Simulation summary

When substitutional indium on the magnesium site in MgRhZr (P4/nmm) (1 out of 18) is calculated with hybrid DFT (HSE06), the density of states within about 0.4 eV of the Fermi level is 0.432 states/eV per atom.

When CN2Ta6 (P-3m1) is calculated with DFT (PBEsol), the density of states within about 0.4 eV of the Fermi level is 0.377 states/eV per atom.